Simulation summary

formula, symmetry, case, method, remark, substitution energy [eV]
rock-salt AlN, -, "Li_Al defect, 1 in 27", DFT-HSE06, doubtful: it includes the strain energy of another functional's geometry, 5.45
ferroelectric RDP (RbH2PO4), -, "S_O defect (next to 1 H and 1 P), 1 in 16", r²SCAN+D3(BJ)-ATM, -, 3.07
Zr3IrRhAuZn3, P3, "In substituting for Ir, 1 in 6", N12, doubtful: it includes the strain energy of another functional's geometry, 1.47
Cr3Si, Pm-3n, "Pd_Si defect, 1 in 8", r²SCAN+rVV10, -, 2.55